CF3OH···S(CH3)F | B3LYP-D3(BJ) | stretch of the donor's bond 1.95 pm
1:1 complex of H-bond donor SiH2ClSH with acceptor NH2(SiH3) | B3LYP-D3(BJ) | stretch of the donor's bond 1.56 pm